Formula  Space group  Functional  Result
BaInVF6  P3m1  r2SCAN+U  bulk modulus 46 GPa
Ca8Mg2Pt  C2/m, monoclinic  r2SCAN  interband ε2 (3 eV) 3.6; interband ε2 (5 eV) 3.1
LiGa(SO4)2  C2/m  r2SCAN shifted to the HSE06 gap  refractive index at 589 nm (at 29° from a) 1.65; refractive index at 589 nm (along b) 1.65; refractive index at 589 nm (at 32° from c) 1.67
LiAuI4  P21/c  r2SCAN+rVV10 shifted to the HSE06 gap  refractive index at long wavelengths 2.84; electronic permittivity 8.07; refractive index at 589 nm 3.31; birefringence at long wavelengths 0.478; birefringence at 589 nm 1.800; onset of direct absorption at 1 per μm 1.35 eV